Calculated properties

| Compound | System | Functional | Remark | Isotropic hyperfine coupling constant of ¹⁷⁷Hf [MHz] | Axial hyperfine constant b of hafnium-177 with A∥ = a + 2b [MHz] |
|---|---|---|---|---|---|
| m-HfO2 | pair made of silicon substituting for hafnium and a nitrogen interstitial defect, charge 0, spin 1/2, about C1 symmetry, nucleus: Hf with 6 O at 2.03 to 2.21 Å and 1 N at 2.32 Å, 2.32 Å from the atom with the most spin | DD-PBE0 on HSE06 geometries | this charge is never the stable one; the isotropic part lacks core polarization | -12.8 | -1.05 |